Simulation summary

Crystal; Space group; System; Functional; Remark; Result
Ni3Sn-type AlLa3; -; (0001) surface plane, 13.4 Å film; LDA; doubtful; density of electronic states g(E) within roughly 0.2 eV on either side of the Fermi level 1.212 states/eV per atom
MgY2Au intermetallic; P4/mmm; (110) surface plane, 12.9 Å film; AM05; -; density of electronic states g(E) within roughly 0.2 eV on either side of the Fermi level 1.015 states/eV per atom
hafnium niobium silicide HfNb2Si2; P4/mbm; -; WC; -; density of electronic states g(E) within roughly 0.2 eV on either side of the Fermi level 0.226 states/eV per atom
CN4Sc5; I4/m; (001) surface plane, 4.5 Å film; HSE06; -; density of electronic states g(E) within roughly 0.2 eV on either side of the Fermi level 0.322 states/eV per atom
Ti6RhCu intermetallic; I4/mmm; (100) surface plane, 4.3 Å film; HSE06; -; density of electronic states g(E) within roughly 0.2 eV on either side of the Fermi level 0.800 states/eV per atom
silver chromium telluride AgCrTe2; R-3m; (11-20) surface plane, 7.9 Å film; GGA-PBEsol; doubtful; density of electronic states g(E) within roughly 0.2 eV on either side of the Fermi level 0.149 states/eV per atom
Sr2MgAu intermetallic; P4/mmm; -; r2SCAN+SOC; -; density of electronic states g(E) within roughly 0.2 eV on either side of the Fermi level 0.687 states/eV per atom
Ca2YZn3 intermetallic; -; (110)-cut slab, about 8 Å thick, with Sr for the outermost Ca; r²SCAN; -; density of electronic states g(E) within roughly 0.2 eV on either side of the Fermi level 0.847 states/eV per atom
AuZn5 intermetallic; P-62m; (10-10) surface plane, 8.2 Å film; HSE06; doubtful; density of electronic states g(E) within roughly 0.2 eV on either side of the Fermi level 0.241 states/eV per atom
Mg4Pd2Ag3 intermetallic; P-3m1; (10-10) surface plane, 7.8 Å film; GGA-PBEsol; doubtful; density of electronic states g(E) within roughly 0.2 eV on either side of the Fermi level 0.366 states/eV per atom
yttrium nickel arsenide YNi4As2; P42/mnm; (001) surface plane, 7.5 Å film; HSE06; -; density of electronic states g(E) within roughly 0.2 eV on either side of the Fermi level 0.592 states/eV per atom
PtNiSi; P4/nmm; (100) surface, 12.4 Å film; GGA-PBEsol; -; density of electronic states g(E) within roughly 0.2 eV on either side of the Fermi level 0.319 states/eV per atom
vanadium selenide V5Se4; I4/m; (110) surface plane, 13.0 Å film; GGA-PBEsol; -; density of electronic states g(E) within roughly 0.2 eV on either side of the Fermi level 0.890 states/eV per atom
potassium silver indium chloride KAgInCl6; C2; -; TM; -; density of electronic states g(E) within roughly 0.2 eV on either side of the Fermi level 0.603 states/eV per atom
palladium gold tin antimonide PdAuSnSb; -; (11-20)-cut slab, about 8 Å thick, with Si for the outermost Sn; HSE06; -; density of electronic states g(E) within roughly 0.2 eV on either side of the Fermi level 0.281 states/eV per atom
full-Heusler PbPd2Sc; -; -; WC; -; "density of electronic states g(E) within roughly 0.2 eV on either side of the Fermi level 0.497 states/eV per atom; average Fermi velocity 5.356 10⁵ m/s"
barium platinum arsenide Ba2PtAs2; C2/m; -; HSE06; -; density of electronic states g(E) within roughly 0.2 eV on either side of the Fermi level 0.320 states/eV per atom
Ti5Pd3 intermetallic; P4/mmm; (110) surface plane, 4.1 Å film; N12; -; density of electronic states g(E) within roughly 0.2 eV on either side of the Fermi level 1.694 states/eV per atom
Co2Ni7 intermetallic; P-31m; (11-20) surface plane, 4.2 Å film; GGA-PBEsol; -; "density of electronic states g(E) within roughly 0.2 eV on either side of the Fermi level 1.593 states/eV per atom; spin polarisation in the vicinity of the Fermi level -76.45 %; largest atomic spin magnetic moment 1.870 Bohr magnetons"
Sc5Co4Sn intermetallic; P4/mmm; (110) surface plane, 8.7 Å film; GGA-PBEsol; -; "density of electronic states g(E) within roughly 0.2 eV on either side of the Fermi level 0.946 states/eV per atom; spin polarisation in the vicinity of the Fermi level -4.96 %"
Y5S6; C2/m; (010) surface, 5.8 Å film; HSE06; -; density of electronic states g(E) within roughly 0.2 eV on either side of the Fermi level 0.318 states/eV per atom
Au4Cu4In; I4/m; (100) surface, 4.0 Å film; GGA-PBEsol; doubtful; density of electronic states g(E) within roughly 0.2 eV on either side of the Fermi level 0.351 states/eV per atom
YScRuAg intermetallic; P4mm; (110) surface plane, 7.0 Å film; HSE12s+SOC; -; density of electronic states g(E) within roughly 0.2 eV on either side of the Fermi level 0.651 states/eV per atom
vanadium rhodium antimonide VRhSb; F-43m; (110) surface plane, 8.5 Å film; LDA; -; "density of electronic states g(E) within roughly 0.2 eV on either side of the Fermi level 0.741 states/eV per atom; spin polarisation in the vicinity of the Fermi level 79.60 %; largest atomic spin magnetic moment 1.871 Bohr magnetons"